{"compound": "Ti3TaO3N(010) surface", "space_group": "#38", "method": "r²SCAN", "vacuum work function [eV]": 3.88}
{"compound": "Li4RhH4(120) surface", "space_group": "#87", "method": "r²SCAN", "vacuum work function [eV]": 1.42}
{"compound": "MgRh2IrGaGe(010) surface", "space_group": "#62", "method": "r²SCAN", "vacuum work function [eV]": 4.62}
{"compound": "orthorhombic cobalt ditelluride(101) surface", "space_group": "#58", "method": "r²SCAN", "vacuum work function [eV]": 4.70}
{"compound": "Ti4C3Bi", "space_group": "P63/mmc", "system": "(0001) surface", "method": "r²SCAN", "vacuum work function [eV]": 4.73}
{"compound": "RhSn4", "space_group": "P3121", "system": "(10-12) surface", "method": "r²SCAN", "vacuum work function [eV]": 4.42}
{"compound": "NaTi2TaC2O2(0001) surface", "space_group": "#166", "method": "r²SCAN", "vacuum work function [eV]": 2.59}
{"compound": "TiFeOs2Al2(110) surface", "space_group": "#65", "method": "r²SCAN", "vacuum work function [eV]": 4.28}
{"compound": "Nb5Co", "space_group": "Cmmm", "system": "(041) surface, no spin", "method": "r²SCAN", "vacuum work function [eV]": 3.63}
{"compound": "CaIr2Si2(001) surface", "space_group": "#62", "method": "r²SCAN", "vacuum work function [eV]": 3.78}
{"compound": "Y2RuIr3(10-17) surface", "space_group": "#166", "method": "r²SCAN", "vacuum work function [eV]": 3.52}
{"compound": "Zr5As3O(11-22) surface", "space_group": "#193", "method": "r²SCAN", "vacuum work function [eV]": 3.52}
{"compound": "Lu2Ir3Al9(010) surface", "space_group": "#63", "method": "r²SCAN", "vacuum work function [eV]": 3.64}
{"compound": "ZrTi4N6", "space_group": "Cmcm", "system": "(130) surface", "method": "r²SCAN", "vacuum work function [eV]": 3.10}
{"compound": "HfGe2", "space_group": "P4/nmm", "system": "(001) surface", "method": "r²SCAN", "vacuum work function [eV]": 4.33}
{"compound": "NiRh3Pt2", "space_group": "P4/mmm", "system": "(103) surface", "method": "r²SCAN", "vacuum work function [eV]": 5.18}